{"formula": "Si", "case": "vacancy paired with a substitutional Sb impurity, charge 0, spin 1/2, about Cs symmetry, nucleus: Si with 4 Si at 2.36 Å, 3.83 Å from the atom with the most spin", "xc": "DD-PBE0 on HSE06 geometries", "remark": "the ground state is unsure; the isotropic part lacks core polarization", "isotropic ²⁹Si hyperfine coupling a [MHz]": -24.7, "axial ²⁹Si hyperfine coupling b (A∥ = a + 2b) [MHz]": -4.87}
{"formula": "alpha-quartz SiO2", "sg": "#154", "case": "Y substitutional on Si, charge 0, spin 1/2, about C1 symmetry, nucleus: Si with 4 O at 1.60 to 1.67 Å, 1.67 Å from the atom with the most spin", "xc": "PBEsol on HSE06 geometries", "remark": "the isotropic part lacks core polarization", "isotropic ²⁹Si hyperfine coupling a [MHz]": 34.3, "axial ²⁹Si hyperfine coupling b (A∥ = a + 2b) [MHz]": -0.85}
{"formula": "beta-Si3N4", "sg": "P63/m", "case": "B on Si's site next to B on Si's site, charge -1, spin 1/2, about Cs symmetry, nucleus: Si with 4 N at 1.73 to 1.81 Å, 1.81 Å from the atom with the most spin", "xc": "HSE", "remark": "the isotropic part lacks core polarization", "isotropic ²⁹Si hyperfine coupling a [MHz]": 34.5, "axial ²⁹Si hyperfine coupling b (A∥ = a + 2b) [MHz]": -0.62}
{"formula": "3C-SiC", "case": "vacant Si site paired with an O substitutional on C, 3C polytype, charge +1, spin 3/2, about C3v symmetry, nucleus: Si with 4 C at 1.88 to 1.89 Å, 4.6 Å from the atom with the most spin, mean of 3 alike", "xc": "PBEsol on HSE06 geometries", "remark": "a state with opposed spins is lower; not HSE06's ground state; the isotropic part lacks core polarization", "isotropic ²⁹Si hyperfine coupling a [MHz]": -1.92, "axial ²⁹Si hyperfine coupling b (A∥ = a + 2b) [MHz]": -0.54}